formula	space group	method	refractive index n	refractive index anisotropy (Δn)
orthorhombic Pb<sub>2</sub>SnF<sub>6</sub> (lead tin fluoride)	Aem2	r²SCAN, of the electrons alone, at long wavelengths	1.828	0.040
rhombohedral Sr<sub>3</sub>LuAlO<sub>6</sub> (strontium lutetium aluminum oxide)	R-3c	r²SCAN, of the electrons alone, at long wavelengths	1.911	0.079